* Bi3Ba2 (space group Immm): GGA-PBEsol net moment 0.00 μB/atom
* Zn3Ag4 (space group I4/mmm): r²SCAN net moment 0.00 μB/atom